2H-MoTe2, Re_Mo defect / hybrid DFT (HSE06) / nearest-neighbour Re–Te distance, charge state -1 2.61 Å / distance of the Re atom from the lattice site, charge -1 0.31 Å
zinc blende ZnTe, Re_Zn defect / r2SCAN+rVV10 / nearest-neighbour Re–Te distance, charge state +1 2.60 Å / distance of the Re atom from the lattice site, charge +1 0.05 Å / nearest-neighbour Re–Te distance, charge state 0 2.59 Å / distance of the Re atom from the lattice site, charge 0 0.11 Å
alpha-GeTe in R3m, Re on Ge's site / r2SCAN+rVV10 / nearest-neighbour Re–Te distance, charge state -1 2.64 Å / distance of the Re atom from the lattice site, charge -1 0.15 Å